Formula & Space group & Case & Functional & Remark & Result & measured \\
\hline
tetragonal ZnSe(101) slab & P4$_2$/mnm, no. 136 & 10.4 Å film & rev-vdW-DF2 & doubtful: it includes the strain energy of another functional's geometry & E$_{surf}$ 0.5 J/m² & ZnSe (F-43m): surface energy 0.6 J/m² ((110) face, fracture energy, fracture experiments) \\
Ba2TiSnO6 & P4/mmm & - & HSE06 & - & a-axis lattice constant 5.718 Å; lattice constant c 4.064 Å; volumetric mass density 6.714 g/cm^3; ⟨d$_{NN}$⟩ 2.165 Å; mean bond length at the Ba site for 12-fold coordination 2.864 Å & - \\
orthorhombic ordered PbS$_{0.2}$Se$_{0.4}$Te$_{0.4}$(001) slab & Immm, no. 71 & 11.0 Å film & WC & doubtful: the gap is so narrow that the bands may be crossed or inverted & calculated band-gap energy 0.1 eV & - \\
trigonal Ni$_2$Rh$_7$(10$\bar{1}$0) slab & P$\bar{3}$1m, no. 162 & 7.9 Å film & r2SCAN+rVV10 & - & E$_{surf}$ 2.8 J/m² & - \\
cubic BeO(110) slab & F$\bar{4}$3m, no. 216 & 5.4 Å film & r2SCAN & - & ionization energy 7.5 eV & - \\
monoclinic NiCaSi$_2$ & C2/c, no. 15 & As$_\text{Si}$ center (4-fold site), 1 in 16 & vdW-DF2 & - & DOS within ~0.4 eV of E$_F$ 0.413 states/eV per atom & - \\
hexagonal Ni$_{35}$Nb & P$\bar{6}$m2, no. 187 & - & PBEsol & - & DOS within ~0.4 eV of E$_F$ 1.572 states/eV per atom; near-E$_F$ spin polarization -61.04 %; maximum atom-resolved spin moment 0.678 μ_B & - \\
trigonal Pt$_2$Si & P31m, no. 157 & - & MS-PBEl & - & DOS within ~0.4 eV of E$_F$ 0.213 states/eV per atom & - \\
rhombohedral AlTi$_2$C(11$\bar{2}$0) slab & R3m, no. 160 & 7.6 Å film & HISS & doubtful: it includes the strain energy of another functional's geometry & E$_{surf}$ 2.7 J/m² & - \\
rhombohedral ordered Ta$_{0.5}$Nb$_{0.5}$VO$_3$ & R3, no. 146 & Mo$_\text{V}$ center (site 1 of 2), 1 in 8 & PBEsol+DMFT & - & largest persistent d-electron local moment in the paramagnet 2.595 μ_B; largest instantaneous d-electron local moment 2.778 μ_B & - \\
defect stannite Ga$_2$ZnSe$_4$ & - & V$_\text{Ga}^{0}$ center, 35-atom cell, from the pure elements & PBEsol & doubtful & energy of formation 4.0 eV & - \\
tetragonal Ru$_3$NbGe$_2$ & P4/mmm, no. 123 & V$_\text{Ru}^{0}$ center (13-fold site), 24-atom cell, from the pure elements & LAK & doubtful: it includes the strain energy of another functional's geometry & energy of formation 1.5 eV & - \\
monoclinic Ga$_8$Ag$_3$Y$_3$ & C2/m, no. 12 & Zr$_\text{Y}$ center (17-fold site), 1 in 6 & r2SCAN & - & DOS within ~0.4 eV of E$_F$ 0.309 states/eV per atom & - \\
rhombohedral Mo$_2$Ti$_3$(0001) slab & R$\bar{3}$m, no. 166 & 18.3 Å film & r2SCAN & - & workfunction 3.7 eV & - \\
trigonal Co$_2$BaF$_6$(11$\bar{2}$0) slab & P$\bar{3}$1m, no. 162 & 10.6 Å film & HISS & - & calculated band-gap energy 6.2 eV & - \\
orthorhombic PtW & Amm2, no. 38 & - & HSE06 & - & DOS within ~0.4 eV of E$_F$ 0.404 states/eV per atom & - \\
V2Al3 & C2/m & neutral V-on-Al antisite (14-fold site), 30-atom cell, V-rich & HSE06 & doubtful: it includes the strain energy of another functional's geometry & energy of formation 0.3 eV & - \\
Ba2Cd2Se3SO16 & P1 & - & r2SCAN & - & excess enthalpy over a mechanical mixture of R$\bar{3}$ BaCdS$_2$O$_8$ and R$\bar{3}$ BaCdSe$_2$O$_8$ 1.881 meV per atom & - \\
rhombohedral In$_4$Ag$_2$PdBa(10$\bar{1}$0) slab & R$\bar{3}$m, no. 166 & 6.7 Å film & PBEsol & - & E$_{surf}$ 0.8 J/m² & - \\
monoclinic Ni$_3$Pt$_4$Fe$_2$(100) slab & C2/m, no. 12 & 7.8 Å film & HSE06 & - & workfunction 4.3 eV & - \\
cubic Ni$_3$Ti$_5$ & Im$\bar{3}$m, no. 229 & - & EAM (force field) & - & bulk modulus 120 GPa & - \\
Sc3Rh & Pnma & - & PBEsol & - & enthalpy of formation -0.5 eV per atom & - \\
monoclinic Ni$_3$PdCo$_2$Fe$_6$ & P2/m, no. 10 & - & r2SCAN & - & DOS within ~0.4 eV of E$_F$ 0.750 states/eV per atom; near-E$_F$ spin polarization -64.41 %; maximum atom-resolved spin moment 2.904 μ_B & - \\
monoclinic Al$_8$Fe$_4$Ca & C2/m, no. 12 & V$_\text{Al}^{0}$ center (14-fold site), 26-atom cell, from the pure elements & PBEsol & - & energy of formation 2.4 eV & - \\